At the r²SCAN level, zinc diffusion via vacancies in molybdenum mononitride (MoN) [#62] (Mo-site substitution plus Mo vacancy, b < c < a cell convention) (remark: a structure wasn't relaxed in its final electronic state) shows a Bader charge on Zn in the most stable configuration of 1.16 e, a μ(Zn) in the lowest-energy state of 0 μ_B, a defect relaxation volume in the ground state of -4.6 Å^3 and a nearest zinc-nitrogen separation in the lowest-energy state of 2.01 angstrom.
According to r²SCAN on r²SCAN+rVV10 geometries, a Zn atom (in C2H5Zn; bonded to C, and to 3 N of the surface) of the adsorbed product of the step N-H* + ZnEt2 → N-ZnEt* + C2H6 on NH/TiN(111) (1 ML, bulk-continuation N sites) (areal coverage of 1.08 per square nanometer) (remark: an idealized termination; the product may have lower forms; the hole is probably overscreened in this small cell) has a Bader atomic charge q(Zn) in the core-hole final state, hole charge counted of 1.50 e and a gain in QTAIM electron population of the adsorbate due to the core hole (exaggerates the charge transfer) of 0.41.